DFT results

Calculations on AgZrGe in P4/nmm with MS2 yield an average DOS within approximately ±0.2 eV of the Fermi level of 0.366 states/eV per atom.